Simulation summary

polar orthorhombic (Pca21) HfO2 with La on 6.25% of the cation sites and V on 6.25% of the cation sites, stress-free, one quasi-random Hf28La2V2O64 cell
functional: r2SCAN+rVV10
mean Born effective charge of La: 4.36 e
mean Born effective charge of Hf: 5.23 e
mean Born effective charge of V: 5.40 e
mean Born effective charge of O: -2.59 e